First-principles data

Task: estimate the PBE0-D4//rev-vdW-DF2 result for solid Ga(C9H22N3Si)(Me)2 (C9H22N3Si has SMILES [CH2-][Si](C)(C)C1N(C)CN(C)CN1C) (molecular crystal, space group P21/c, Z = 4 in the primitive cell) (remark: the same calculation in rev-vdW-DF2 missed its lab check on differences between like compounds).
Answer: magnitude of the static lattice energy (vibrations neglected) 100.0 kJ mol⁻¹, Δ_subH at 298 K (approximated by static Δ_subE − 2RT) 95.1 kJ mol⁻¹ and D4 vdW part of the vibrationless sublimation energy 104.1 kJ mol⁻¹

Q: What does HSE06 on r²SCAN geometries give for a Ga atom (bonded to 4 O; 3.96 Å from the defect) at an O vacancy (charge +2; the missing O was bonded to 2 In and 1 Ga; nearest metals In at 1.9 Å, In at 2.5 Å, Ga at 2.7 Å, Ga at 3.4 Å and In at 3.8 Å) in amorphous InGaZnO4 with a low mass density of 4.75 g cm⁻³ (remark: such values missed their lab check; a learned potential made the glass)?
A: The ⁷¹Ga C_Q is 14.0 MHz.

Q: What does HISS give for a substitutional gallium impurity at the silicon site in 4H-SiC (at a hexagonal (h) Si lattice site, total spin moment 1 μB in the 0 charge state and 0 μB in the -1 charge state) (remark: such values missed their lab check)?
A: The vertical emission energy for radiative electron capture at charge state 0 is 2.76 eV, the vertical optical ionization energy, electron to the conduction band, initial charge state -1 is 3.62 eV, the vertical emission energy for radiative hole capture at charge state -1 is 0.07 eV and the vertical optical transition energy for hole ionization at q = 0 is 0.92 eV.

Task: estimate the DFT-PBEsol result for interstitial hydrogen in an amorphous Ta2O5 stack between TiN(001) electrodes (1.1 angstrom from the electrode's outer atomic plane at interface no. 1, 8.6×10¹³ per square centimetre) (remark: one site in one model; not checked against measurements).
Answer: E_f(EF,electrode) relative to molecular H2 0.18 eV

Task: estimate the r²SCAN+rVV10 result for SiMe3(NMe2) adsorbed on bare θ-TaN(0001), ending in Ta (1.12 intact molecules per nm²) (remark: the surface is metastable, as it has a lower form; at best metastable, as a reacted form is lower in r2SCAN+rVV10).
Answer: surface deformation energy 0.18 eV, molecular deformation energy on adsorption 0.38 eV, interaction energy between the distorted adsorbate and distorted surface -1.81 eV and adsorption energy contribution from nonlocal vdW correlation -0.73 eV

Q: What does rev-vdW-DF2 give for Mn_3 cluster on 1L-MoS2 (lowest-energy structure found, unreacted with the surface) (remark: the same calculation in r2SCAN+rVV10 missed its lab check; rests on an intact structure that is metastable against reacting with the surface; its magnetic state differs between methods)?
A: The energy gain per atom on clustering of isolated adatoms (positive if clustering is favorable) is 0.84 eV, the energy to remove one atom from the cluster as an isolated adatom is 1.45 eV and the Eb = (E_slab + n E_atom − E_cluster/slab)/n is 1.82 eV.

Task: estimate the HSE06 ΔSCF result for a Si atom (bonded to 1 H at 1.43 Å, 1 O at 1.67 Å and 2 N at 1.71 to 1.75 Å; 3.4 Å into the amorphous Si2N2O from the interface) in a stack of Si2N2O/Si(001) interface (remark: atoms' shifts narrowly missed their lab check; one small model of the interface; the frozen core made Si's shifts 12% too large in test molecules; includes this model's interface dipole).
Answer: EB − ⟨EB⟩ for Si 2p (average taken inside the Si layer) 2.41 eV

Task: estimate the binary-encounter-Bethe (BEB) theory on Hartree-Fock orbitals with an ωB97M-V threshold result for gaseous Co(C2Me2)(CO)(NO) (name: (2-butyne)(carbonyl)(nitrosyl)cobalt) (remark: not checked against measurements; its ionization threshold is unsure; Hartree-Fock's electronic state may differ from DFT's; spin-contaminated).
Answer: peak electron-impact TICS 16.7 Å² and electron impact energy at maximum σ_ion 91 eV

Q: What does DFT-r2SCAN give for the SnS-type SnSe monolayer (biaxially strained by -2%, polar distortion removed, polar-phase cell retained) (remark: not checked against measurements)?
A: The relative energy E_rel with the polar configuration as reference is 93.06 meV per 4-atom cell.

Q: What does PBEsol (partly with r²SCAN force constants) + T-matrix and Boltzmann transport give for a substitutional nitrogen impurity at the oxygen site in monoclinic Ga2O3 (O site (CN = 3, 2 tetrahedral Ga neighbors), Q = +1, N off-site after relaxation, w/o free-carrier scattering, defect conc. 1E20/cm3, directional avg.) (remark: the same calculation in r2SCAN missed its lab check on dopants that give free carriers; the defect's scattering is probably a little low)?
A: The phonon heat conductivity at a temperature of 200 K is 24.0 W/m-K, the phonon heat conductivity at a temperature of 400 K is 11.2 W/m-K and the phonon heat conductivity at a temperature of 600 K is 7.43 W/m-K.

Q: What does PBEsol ΔSCF on r²SCAN+rVV10 geometries give for a surface Mg atom (bonded to 5 O, and to C of the adsorbate; 0.1 Å above the adsorbate-free surface's top heavy atom) beside intact adsorbed CF2 on clean MgO(100) surface (adsorbate coverage of 0.71 per nm²) (remark: its lab check passed, but had no case like this; at best metastable, as a reacted form is lower)?
A: The Mg 2p3/2 binding energy shift relative to the substrate peak is 0.34 eV.

Q: What does DFT-HSE06 give for a silicon dangling bond back-bonded to one oxygen and two germanium atoms near the interface of HfO2/SiO2 on Si0.75Ge0.25(001) biaxially strained to match silicon (0.4 Å into the Si0.75Ge0.25 from interface 4, the lower (001) face of Si0.75Ge0.25 against SiO2, total charge 0, reaction: Si-H + H2O → Si-OH + H2) (remark: one path at one site in one model; the products have a lower arrangement; not checked against measurements)?
A: The product-state energy referenced to the isolated neutral passivated defect and gaseous H2O is -0.17 eV.

Q: What does r²SCAN with HSE06 band edges give for a gold interstitial defect in β-Si3N4 (remark: a lower state may be missing; spin-orbit coupling matters here, and is left out; less sure for a partly filled d or f shell; a charge may not be stable; the host's gap may be too narrow)?
A: The E(0/1+) - E_VBM is 3.19 eV, the E_CBM - E(0/1+) is 2.58 eV, the E(1-/0) - E_VBM is 3.39 eV and the E_CBM - E(1-/0) is 2.37 eV.

Task: estimate the ωB97M-V//ωB97X-D3(BJ) result for gaseous MoOClBr⁺ (cation of: bromochlorooxomolybdenum).
Answer: ground state multiplicity M 2

Task: estimate the ωB97M-V//ωB97X-D3(BJ) result for the gas-phase dissociative electron attachment e⁻ + ZnCl(NEtMe) → ZnCl + NEtMe⁻ (remark: not checked against measurements).
Answer: Eth (thermochemical, 0 K) 2.31 eV

Q: What does DFT-r2SCAN give for In2O3 (Ia-3) with Ta on 3.12% of the In sites (9.5×10²⁰ cm⁻³) (periodic array of neutral dopants, site beside 6 O, at the undoped r2SCAN lattice, site symmetry 2) (remark: not checked against measurements; another form is close in energy, and other methods may prefer it)?
A: The relative change in lattice parameter per unit dopant concentration is 2.45 Å³ and the calculated bandgap shift caused solely by the dopants' lattice strain is -0.040 eV.

Task: estimate the CCSD(T)//ωB97X-D3(BJ) result for gas-phase NCO⁺ formation via e⁻ + AsH2(NCO) → AsH2 + NCO⁺ + 2e⁻ (remark: not checked against measurements).
Answer: Eth (thermochemical, 0 K) 14.85 eV

Task: estimate the r²SCAN+rVV10 result for Hf0.5Zr0.5O2 with the monoclinic P21/c structure, Ba acceptors on 3.12% of the cation sublattice, O-site vacancies (1.56%) providing charge compensation (+3% biaxial strain relative to the polar phase's (111) plane, lowest-energy orientation for this phase, one Zr16Hf15BaO63 SQS cell).
Answer: cell volume normalized per cation site 34.31 Å³ and mean biaxial stress (tension positive) 0.7 GPa

Task: estimate the PBEsol on r²SCAN geometries result for Se_Au at the unstable stacking fault along the 1/6[11-2] slip path on (111) in Au in Fm-3m (remark: not checked against measurements).
Answer: E_seg at the site nearest the fault plane, negative for binding -0.056 eV

Task: estimate the optB86b-vdW result for parallel-stacked bilayer BN sliding from the Ab Bc to the Ab Ca configuration (P = 1 GPa along the layer normal, ABC notation starting at the bottom, uppercase for anion sites) (remark: not checked against measurements; sensitive to the choice of valence shells).
Answer: shear domain wall energy (Frenkel-Kontorova model) 0.819 eV/nm, EDW (tensile wall, FK model) 1.312 eV/nm and domain wall (DW) width (tensile type, Frenkel-Kontorova estimate) 9.53 nm

Q: What does PBEsol on HSE06 geometries give for a substitutional gold dopant in Si-I (charge 0, spin 1/2, about C1 symmetry, nucleus: Si with 3 Si at 2.33 to 2.38 Å and 1 Au at 2.44 Å, 3.97 Å from the atom with the most spin) (remark: not the lowest state that a search found; the ground state is unsure)?
A: The spin-up minus spin-down electron count in the atom's Voronoi cell is 0.120 electrons.

Task: estimate the RPBE//rev-vdW-DF2 result for hfac* + N2H4* → Hhfac* + NH2NH* on Ru(0001) (Hhfac: hexafluoroacetylacetone (enol), hfac: hexafluoroacetylacetonate) (remark: a lower minimum lies just before the saddle).
Answer: Ea relative to separately adsorbed reactants 0.33 eV

Q: What does rev-vdW-DF2 give for the formation of WO* and (CH3)3CN* from WO((CH3)3CN)* on the (110)-oriented W surface (remark: this method puts whole depositions too far uphill)?
A: The ΔE_rxn (species adsorbed separately) is 0.02 eV.

Q: What does rev-vdW-DF2 give for the surface reaction CH3C(N)NC(CH2)CHO_ads → CH3C(N)NC(CH2)CO_ads + H_ads on single-crystal Cu(111) (remark: this method missed its lab check)?
A: The activation barrier relative to the adsorbed reactant is 1.02 eV.

Q: What does r²SCAN-D4/SMD//B3LYP-D4 with no outer waters give for the aqueous conversion of [Hf(H2PO2)(OH)3(H2O)2] (distorted octahedral, singlet, ligand bound by 1 O) to [Hf(H2PO2)(OH)3(H2O)3] (pentagonal bipyramidal, singlet, ligand bound by 1 O) (balanced by liquid water; ligand, in any protonation state: hypophosphite) (remark: not checked against measurements)?
A: The standard Gibbs energy change at 25 °C is 24.1 kJ mol⁻¹.

Q: What does CCSD(T)//PBE0-D3(BJ) give for the gas-phase reaction Ag(MeCp) → Ag + MeCp (remark: not checked against measurements)?
A: The bond dissociation enthalpy at 298 K is 146.8 kJ mol⁻¹.

Task: estimate the DFT-HSE06 result for MgIn in P4/mmm (remark: not checked against measurements).
Answer: a-axis ρ₀λ figure of merit in the constant-mean-free-path approximation 7.61 ×10⁻¹⁶ Ω m², ρ₀λ product along c (constant mean free path approximation) 8.68 ×10⁻¹⁶ Ω m² and orientation-averaged ρ₀λ figure of merit in the constant-mean-free-path approximation 7.94 ×10⁻¹⁶ Ω m²

Q: What does transition-state theory on ωB97M-V//r²SCAN+rVV10 give for the reaction [C4H9O3P]H* + MoO2Cl2 → [C4H9O3P]MoO2Cl* + HCl at a full inhibitor layer of butylphosphonic acid (bound by BuPO3H2 + OH* → PC4H10O3* + H2O; 4.7 per nm²) on amorphous Ta2O5 with 4.7 OH per nm² (1.27 nm² cell, gas at 10 Pa) (remark: not checked against measurements; one patch of a glass that a learned potential made; the slab has a lower form; with estimated vibrations)?
A: The log10 of the site-normalized net reaction rate in s⁻¹ at 250 °C, with competing channels neglected is -3.0, the log10 of the site-normalized net reaction rate in s⁻¹ at 400 °C, with competing channels neglected is -2.4 and the log10 of the site-normalized net reaction rate in s⁻¹ at 550 °C, with competing channels neglected is -1.9.

Task: estimate the r²SCAN+rVV10 result for HfI4 adsorbed on bare RuO2(110) (coverage 0.85 per nm², intact) (remark: this method missed its lab check; the slab's magnetism is unchecked; the slab's magnetism is probably much exaggerated; at best metastable, as a reacted form is lower in r2SCAN+rVV10).
Answer: adsorption energy E_ads (negative = exothermic) -4.07 eV

Task: estimate the ωB97M-V//ωB97X-D3(BJ) result for gaseous Al(NCO)2 (name: bis(isocyanato)aluminium) (remark: not checked against measurements).
Answer: ionization energy without geometry relaxation 8.56 eV, adiabatic ionisation energy 7.45 eV, vertical electron affinity 1.88 eV, adiabatic electron affinity Eea 2.47 eV and vertical electron detachment energy of the anion 2.99 eV

Task: estimate the scalar-relativistic r²SCAN result for an isolated pair of neutral Si and Tl atoms (lowest electronic state found, head-on collision, by centre-of-mass energy) (remark: not checked against measurements).
Answer: r_min at 300 eV 0.831 Å, r_min at 1000 eV 0.587 Å and r_min at 3000 eV 0.409 Å

Task: estimate the DFT-r2SCAN result for Hf-doped Cu(111)/bcc Ta(110) coincidence interface (preferred site, one solute per 0.78 nm², interface cell of 14:10 surface cells, relative rotation 10.2°, strain applied to Ta 3.1% and -2.7%) (remark: an idealized interface, with no sites tried inside the Ta).
Answer: shortest Hf-Cu distance from the solute 2.59 Å, Bader charge of the Hf solute 1.54 e and Voronoi atomic volume of segregated Hf 13.2 Å³